DFT results

Within r²SCAN on HSE06 geometries, the H–Be complex (H_i–Be_Si) in 4H-SiC (4H polytype, charge 0, spin 1/2, on the quasi-cubic site of Si, about C1 symmetry, nucleus: C with 1 Be at 1.78 Å and 3 Si at 1.85 to 1.87 Å, 3.14 Å from the atom with the most spin) is found to have a net spin within the atom's Voronoi cell of 0.096 electrons.
F on O's site next to Nb on Hf's site in monoclinic HfO2 (P21/c) (charge +1, spin 1/2, on the O site with 3 Hf at a mean 2.08 Å, about C1 symmetry, nucleus: F with 2 Hf at 2.13 to 2.25 Å and 1 Nb at 2.22 Å, part of the defect, 2.22 Å from the atom with the most spin) was studied in PBEsol on HSE06 geometries, where its net spin within the atom's Voronoi cell equals 0.038 electrons.
The Ga–F complex (Ga_Zr–F_O) in monoclinic ZrO2 (charge +1, spin 1/2, on the O site with 3 Zr at a mean 2.09 Å, about C1 symmetry, nucleus: Ga with 5 O at 1.90 to 2.12 Å, part of the defect, 2.12 Å from the atom with the most spin) was studied in r²SCAN on HSE06 geometries (remark: a lower, rearranged state exists), where its net spin within the atom's Voronoi cell equals -0.009 electrons.
The S–Pt complex (S_Si–Pt_Si) in Si (charge 0, spin 1, about C3v symmetry, nucleus: Si with 1 Pt at 2.32 Å and 3 Si at 2.34 to 2.36 Å, 2.32 Å from the atom with the most spin, mean of 3 alike) was studied in PBEsol on HSE06 geometries (remark: the ground state is unsure; a mean over unlike nuclei or directions; not a gapped ground state in this method; sensitive to the k-mesh), where its net spin within the atom's Voronoi cell equals 0.101 electrons.